formula & space group & theory & formation enthalpy [eV atom⁻¹] \\
\hline
Sc8YInN10 & P-1 & MACE-MPA-0 (machine-learned potential) & -1.70 \\
Pt$_2$LaGeSi & Pmm2 & GGA-PBEsol & -1.06 \\